{"formula": "monoclinic La₂MgSiN₄", "sg": "P2₁/m, #11", "xc": "HSE", "calculated minimum vertical gap between the valence and conduction bands [eV]": 2.19, "calculated E_g (with SOC) [eV]": 2.02}
{"formula": "rhombohedral HfSnO₃", "sg": "R-3, #148", "xc": "r2SCAN+rVV10", "total magnetic moment per atom [Bohr magnetons per atom]": 0.0}
{"formula": "orthorhombic ordered CsCaSb₀.₅As₀.₅", "sg": "Pmma, #51", "xc": "the study of doping limits (r2SCAN+rVV10, against HSE06's band edges)", "E_CBM − E_pin for n-type doping [eV]": -0.42}
{"formula": "triclinic InGa₃S₅", "sg": "P1, #1", "xc": "HSE", "calculated energy gap [eV]": 3.1}
{"formula": "MgAl4N4", "sg": "R-3m", "xc": "HSE", "calculated energy gap [eV]": 1.6}
{"formula": "W2Be3Si", "sg": "R-3m", "xc": "r²SCAN", "total magnetic moment per atom [Bohr magnetons per atom]": 0.0}
{"formula": "cubic Cd₃Sc₂Ge₃O₁₂", "sg": "Ia-3d, #230", "xc": "r²SCAN", "bulk modulus K [GPa]": 137}
{"formula": "Ac2Si2S7", "sg": "P21/c", "xc": "r²SCAN", "density [g/cc]": 4.25, "energy relative to the most stable decomposition products [meV atom⁻¹]": 15, "cohesive energy (E_coh) [eV atom⁻¹]": 4.99}
{"formula": "(0001)-oriented trigonal Ir₃Pt₂Sn₄Bi₂ surface", "sg": "P-3m1, #164", "case": "slab: large", "xc": "RPBE", "RPBE-calculated hydrogen adsorption energy ΔE_H* [eV]": 0.56, "RPBE-calculated oxygen adsorption energy ΔE_O* [eV]": 1.49, "ΔE_H* − ΔE_O* (RPBE) [eV]": -0.93}
{"formula": "trigonal Hf₃TaVSi₃N", "sg": "P-31m, #162", "xc": "r²SCAN", "remark": "the magnetic order is undecided", "total magnetic moment per atom [Bohr magnetons per atom]": 0.0}
{"formula": "monoclinic Ag₃Al₂Si₃BO₁₂", "sg": "C2, #5", "xc": "HSE", "calculated E_g (with SOC) [eV]": 4.10, "density [g/cc]": 4.11, "energy relative to the most stable decomposition products [meV atom⁻¹]": 26}
{"formula": "monoclinic Sr(NO₃)₂", "sg": "P2₁/c, #14", "xc": "r2SCAN+rVV10", "ΔH_f [eV atom⁻¹]": -1.2, "experimental value": "Sr(NO3)2 (Pa-3): formation enthalpy -233.8 kcal/mol, or -1.1265 eV/atom (298 K)"}
{"formula": "orthorhombic K₂PdS", "sg": "Cmcm, #63", "xc": "r²SCAN", "ΔH_f [eV atom⁻¹]": -0.9}
{"formula": "Zn3WO6", "sg": "Pa-3", "xc": "r²SCAN", "total magnetic moment per atom [Bohr magnetons per atom]": 0.0}
{"formula": "Co2BeSi", "sg": "Fm-3m", "xc": "PBEsol, with faces that a learned potential relaxed and DFT didn't", "formation energy of a 5 nm nanoparticle from MLIP-relaxed slabs (no DFT relaxation) [eV atom⁻¹]": -0.460}
{"formula": "monoclinic PtSn₂Se₂", "sg": "P2₁/c, #14", "case": "non-spin-polarized", "xc": "r2SCAN+rVV10", "density [g/cc]": 8.10, "cohesive energy (E_coh) [eV atom⁻¹]": 4.22}
{"formula": "orthorhombic B₂AsP", "sg": "Cmmm, #65", "case": "H interstitial defect", "xc": "r2SCAN+rVV10", "binding energy E_b of one inserted H atom [eV]": -1.58, "ΔV_rel(H_i) [Å³]": 6.2, "ΔM_tot of the cell on adding one H atom [μ_B]": 1}
{"formula": "hexagonal Ru₃Ge", "sg": "P6₃/mmc, #194", "xc": "r²SCAN", "maximum local moment m_max [μ_B]": 0.66, "magnetization [T]": 0.44, "magnitude of the spin polarisation of the Fermi-level density of states [%]": 30, "min(E_non-FM) − E_FM [meV per magnetic atom]": 27}
{"formula": "trigonal Bi₄As₂Se₃", "sg": "P-3m1, #164", "xc": "HSE", "calculated minimum vertical gap between the valence and conduction bands [eV]": 0.62, "calculated E_g (with SOC) [eV]": 0.00}
{"formula": "orthorhombic Nb₅Co", "sg": "Cmmm, #65", "xc": "r²SCAN", "ΔH_f [eV atom⁻¹]": 0.0}
{"formula": "Y3AlBr3", "sg": "Pm-3m", "case": "(100) surface", "xc": "RPBE", "RPBE-calculated hydrogen adsorption energy ΔE_H* [eV]": -0.13}
{"formula": "orthorhombic BiAlO₃", "sg": "Pcca, #54", "xc": "r²SCAN", "total magnetic moment per atom [Bohr magnetons per atom]": 0.0}
{"formula": "YBiO4", "sg": "Pbcm", "xc": "HSE06+D3", "ΔH_f [eV atom⁻¹]": -2.1}
{"formula": "triclinic ErMo₁₅C₈", "sg": "P1, #1", "xc": "r²SCAN", "modulus of rigidity [GPa]": 142, "modulus of elasticity [GPa]": 364}
{"formula": "triclinic BaTeO₂F₄", "sg": "P1, #1", "xc": "HSE", "calculated energy gap [eV]": 4.6}
{"formula": "sulvanite-type Cu₃TaSe₄", "sg": "P-43m, #215", "xc": "r²SCAN", "total magnetic moment per atom [Bohr magnetons per atom]": 0.0}
{"formula": "monoclinic B₃CN₃", "sg": "Cc, #9", "xc": "r²SCAN", "modulus of rigidity [GPa]": 94, "modulus of elasticity [GPa]": 227}
{"formula": "trigonal ordered InSe₀.₂₅S₀.₇₅", "sg": "P3m1, #156", "xc": "r2SCAN+rVV10", "bulk modulus K [GPa]": 31}
{"formula": "orthorhombic IrGe₂", "sg": "Cmce, #64", "xc": "r²SCAN", "density [g/cc]": 11.37, "energy relative to the most stable decomposition products [meV atom⁻¹]": 42, "cohesive energy (E_coh) [eV atom⁻¹]": 5.19, "total DOS at the Fermi energy [per eV per atom]": 0.34}
{"formula": "monoclinic TlTaF₈", "sg": "C2/m, #12", "xc": "r2SCAN+rVV10", "ΔH_f [eV atom⁻¹]": -2.9}
{"formula": "Ba2(O2)(OH)2", "sg": "C2/m", "xc": "r²SCAN", "density [g/cc]": 4.58, "energy relative to the most stable decomposition products [meV atom⁻¹]": 79, "cohesive energy (E_coh) [eV atom⁻¹]": 4.43}
{"formula": "tetragonal NaHfTi₂Ta₄Bi₂", "sg": "P4/mmm, #123", "xc": "r²SCAN", "bulk modulus K [GPa]": 82}